DFT results

## Al2O3 (amorphous, 7.2 surface F per nm²), surface Al atom (bonded to 2 F and O, and to F of the adsorbate; 0.1 Å above the adsorbate-free surface's top heavy atom) beside reacted SiF4 (split into F3Si (on Al, F and O) and F (on Al)), 0.90 nm⁻² coverage
r²SCAN+rVV10 results
remark: one small patch, and a learned potential made the glass; the surface is metastable, as it has a lower form; other products may be lower
d_min(Al–F): 1.65 Å
length of the longest aluminum–fluorine bond: 1.80 Å
bond distance R(Al–O): 1.78 Å
bond length between surface Al and adsorbate F: 1.64 Å